First-principles data

With r2SCAN on HSE06 geometries, we obtain for C on Si's site in beta-Si3N4 (P63/m) (charge +1, spin 1/2, about Cs symmetry, nucleus: N with 3 Si at 1.73 to 1.75 Å, 2.77 Å from the atom with the most spin, mean of 2 alike) a quadrupolar coupling constant C_Q for nitrogen-14 of -1.80 MHz and a N↑ − N↓ in the atom's Voronoi cell of 0.076 electrons.